Calculations on CsMoTcO7 [Pma2] with r2SCAN+U+rVV10 yield a volume of 19.1 Å³/atom.
Calculations on Cs16Ag7Bi8GaBr48 [R-3] with HSEsol yield a magnetic moment of 0.00 μB/atom.
Calculations on the (101) face of Li2CaMgAl2N4 [P21] with r2SCAN meta-GGA yield a surface energy of 1.20 J/m2.
With r2SCAN+U, we obtain for ZnAlCrO4 [Imma] a volume of 9.9 Å³/atom.
With r2SCAN meta-GGA, we obtain for the (01-15) face of ordered In1.5Al0.5O3 [R3] (remark: may be polar) a surface energy of 1.57 J/m2.
Calculations on Ca2Sc2O5 [P-3m1] with r2SCAN+rVV10 yield a magnetic moment of 0.00 μB/atom.
Calculations on N substituting for O (N_O) in Y2O2Se [I4/mmm] with r2SCAN+rVV10, against HSE06's band edges yield a dopant acceptor level above the valence-band top of 0.61 eV and a defect's deepest level, from the nearer band edge of 0.61 eV.
Calculations on Sr4Sn2RuO10 [P21/c] with r2SCAN meta-GGA yield a bulk modulus of 149 GPa.